compound	case	theory	remark	ΔE, separated reactants → adsorbed products [eV]
OH-terminated a-MoO3 (4.1 OH/nm²) as a model for molybdenum native oxide	reaction [C2H5O]* + Ru(tmm)(CO)3 → [C2H5O]Ru(tmm)(CO)2* + CO (Ru(tmm)(CO)3 = tricarbonyl(trimethylenemethane)ruthenium) at a full inhibitor layer of ethanol (bound by EtOH + OH* → C2H5O* + H2O; 3.4 per nm²), 1.46 nm² cell	HSE06-D3(BJ)//r2SCAN+rVV10	not checked against measurements; a structure isn't fully relaxed; one patch of a glass that a learned potential made	1.17
bare TiN(100)	reaction ZrCl4 → ZrCl3* + Cl* at a full inhibitor layer of aniline (bound by aniline → C6H6N* + ½ H2; 4.5 per nm²), less one molecule per cell,, 1.78 nm² cell	rev-vdW-DF2//r2SCAN+rVV10	not checked against measurements; its electronic state is in doubt	-1.01